MS1 run on FrRbK2Br2Cl2 [P2/m] finished: energy of mixing from FrRbK2Cl4 and FrRbK2Br4 in the P2/m structure = 4.829 meV/atom